Calculated properties

Q: What does r2SCAN-L give for substitutional Ag on the Pt site (AgPt) (4-fold site) in Ca2Pt3PdAl4 in P-4m2 (on 1 of 12 sublattice sites)?
A: The electronic density of states near the Fermi level (within about 0.4 eV) is 0.493 states/eV per atom.

Task: estimate the SevenNet-l3i5 (machine-learned potential) result for substitutional Ni on the Pd site (NiPd) in MgPtPd2 in P4/mmm (on 1 of 16 sublattice sites).
Answer: substitution energy 0.4 eV

Task: estimate the r2SCAN+D3(BJ) result for Bi3Sb9Se10Cl2Te6 in P1 (middle pair) (remark: doubtful: the cells may differ in a second way, such as a distortion that only some of them made, so their differences needn't come from the stated change).
Answer: pairwise interaction energy ΔE_int (positive = repulsive) -0.061 eV

Q: What does MVS give for the (110) surface of TiMnRuSn in F-43m (8.7 Å film) (remark: doubtful)?
A: The work function Φ is 4.3 eV.

Q: What does WC give for Mg2Pd2Ga3 in C2/m?
A: The electronic density of states near the Fermi level (within about 0.2 eV) is 0.264 states/eV per atom.

Task: estimate the HSE06 result for substitutional Hg on the Al site (HgAl) in PtPdAl in Pnma (on 1 of 8 sublattice sites).
Answer: electronic density of states near the Fermi level (within about 0.4 eV) 0.269 states/eV per atom

Q: What does PBEsol give for a neutral Li interstitial in Sr2Zn2Sb2O in P63/mmc (42-atom cell, from the pure elements)?
A: The defect formation enthalpy ΔHf is -0.1 eV.

Q: What does PBEsol give for a neutral Ge vacancy (site 5 of 5) in Si6CGe5 in Pm (24-atom cell, from the pure elements)?
A: The defect formation enthalpy ΔHf is 2.2 eV.

Task: estimate the optB86b-vdW result for Sc2C in P-3m1.
Answer: electronic density of states near the Fermi level (within about 0.4 eV) 0.846 states/eV per atom

Q: What does PBEsol give for Ir substituting for Rh in MgZrRh in Pnma (1 in 8)?
A: The substitution energy is -0.2 eV.

Q: What does PBEsol give for IrCo5 (010) in Cm (t_film = 5.1 Å)?
A: The surface formation energy is 3.0 J/m2.

Task: estimate the r2SCAN result for substitutional In on the Sr site (InSr) in cubic SrTiO3 in Pm-3m (on 1 of 8 sublattice sites).
Answer: total spin magnetic moment of the cell 1 μB and largest local magnetic moment (spin contribution) 0.469 μB